{"formula": "Bi2Sb4STe8", "sg": "Cm, no. 8", "case": "two-dimensional crystal, 2L", "xc": "r2SCAN+rVV10", "IP [eV]": 5.07}
{"formula": "CaPS3", "case": "two-dimensional crystal", "xc": "HISS", "IP [eV]": 8.05}
{"formula": "Ag2CdP2S6", "sg": "C2/c", "case": "sheet, 2 layers", "xc": "DFT-LDA", "IP [eV]": 6.30}
{"formula": "AgBi2Se3Cl", "sg": "P21/m", "case": "(010) surface, 6.1 Å film", "xc": "r²SCAN", "IP [eV]": 5.57}